DFT results

[DFT (r2SCAN)] Ta2V2Cr3W5Mo4 (No. 121) (remark: doubtful: the reference from which the result counts may be unsound): formation enthalpy = 0.05 eV/atom
[DFT-PBEsol] HfMn2O3 (No. 190): formation enthalpy = -1.80 eV/atom
[DFT-PBEsol] Hf6Fe5Ni (No. 71): formation enthalpy = -0.34 eV/atom
[OFR2] MgLa2Y (No. 119): formation enthalpy = 0.02 eV/atom
[r2SCAN+D3(BJ)] ordered In0.625Ga0.375Se0.75S0.25 (No. 156): formation enthalpy = -0.68 eV/atom
[MS-B86bl] Ti2PdS6 (P-1) (remark: doubtful: it includes the strain energy of another functional's geometry): formation enthalpy = -0.80 eV/atom
[WC] AgTaN2 (I-42d) (remark: doubtful: it includes the strain energy of another functional's geometry): formation enthalpy = -0.49 eV/atom
[r2SCAN+D3(BJ)-ATM] ZrRuPdGa (No. 119): formation enthalpy = -0.68 eV/atom
[DFT (r2SCAN)] Ti3TaC3 (No. 63): formation enthalpy = -0.90 eV/atom
[r2SCAN+D3(BJ)] AsTeS2 (No. 1): formation enthalpy = -0.10 eV/atom
[r2SCAN+D3(BJ)+SOC] Ti2TeSe6 (No. 12), ultrathin sheet, 1L nanosheet (remark: doubtful: it includes the strain energy of another functional's geometry): formation enthalpy = -0.75 eV/atom
[DFT (r2SCAN)] Ti2TaCu6 (No. 191): formation enthalpy = -0.07 eV/atom
[DFT (LDA)] W2S3Te (C2/m), sheet, 1 layer (remark: doubtful: it includes the strain energy of another functional's geometry): formation enthalpy = -0.74 eV/atom
[PET-MAD-S 1.6 (machine-learned potential)] BaTiPt (No. 129): formation enthalpy = -0.71 eV/atom
[DFT-PBEsol] IrCuZnGa (No. 119): formation enthalpy = -0.24 eV/atom
[AM05] Ir5Co9 (No. 156) (remark: doubtful: it includes the strain energy of another functional's geometry): formation enthalpy = 0.06 eV/atom